Computed values

Hf4MoN3 [P63/mmc] / LAK (remark: doubtful: it includes the strain energy of another functional's geometry) / E_form: -1.30 eV per atom